Simulation summary

With DFT-r2SCAN, we obtain for Ta3Nb2W (#65) a formation energy of 0.0 eV/atom.

With DFT-HSE06, we obtain for WPtAg (P4/nmm) a min. optical phonon freq. at Γ (imag. as negative) of 38.32 cm⁻¹.

With SevenNet-l3i5 (machine-learned potential), we obtain for Cu3Ni2 (C2/m) (on the lattice of Mo3Ni2) a min. optical phonon freq. at Γ (imag. as negative) of -41.88 cm⁻¹.

With DFT (LDA), we obtain for In2Ga2AlN5 (#44) an effective mass of electrons of 0.12 m0.

Calculations on CdGa4P4Se (#160) (uniaxial strain ∥ [0001]: -0.5%) with DFT-HSE06 yield a computed VBM–CBM gap of 2.2 eV.

Calculations on kesterite-type Li2CuPS4 with DFT-r2SCAN yield an effective mass of electrons of 1.26 m0.

Calculations on K3PS3 (#160) with TPSS yield a harmonic mean of the directional hole effective masses of 5.279 m0.

Calculations on Na2YBiO4 (#10) with r2SCAN+D3(BJ)-ATM yield an effective mass of electrons of 0.49 m0.

With DFT-PBEsol, we obtain for WMoSi4C6 (#156) a formation energy of 0.1 eV/atom.

Calculations on Co2PdPt5 (I4/mmm) with EAM (force field) yield a V/N of 14 A^3/atom.

With TPSS, we obtain for BaZrF6 (Cmme) (+1.5% biaxial strain in the (001) plane) a computed VBM–CBM gap of 6.8 eV.

Calculations on Rb2Cu2HfS4 (C222) (+3% uniaxial strain along [001]) with PET-MAD-S 1.6 (machine-learned potential) (remark: without LO-TO splitting) yield a maximum zone-center phonon frequency (no LO-TO splitting) of 386 cm⁻¹.

With DFT-PBEsol, we obtain for LaTaSi3 (P63/mmc) (remark: without LO-TO splitting) a maximum zone-center phonon frequency (no LO-TO splitting) of 479 cm⁻¹.

With PET-OMAD-S (machine-learned potential), we obtain for Be4Si3CN8 (C2) (-1.2% uniaxial strain along [001]) a strain energy Es of 1.697 meV/atom and a uniaxial stress (tension positive) of -5.637 GPa.

With DFT (LDA), we obtain for Cs4Au2SbP (#38) a formation energy of -0.5 eV/atom.

With DFT-r2SCAN, we obtain for monoclinic WO3 (#14) (remark: doubtful: this method may have relaxed the cell to another structure than the given one; without LO-TO splitting) a maximum zone-center phonon frequency (no LO-TO splitting) of 1080 cm⁻¹.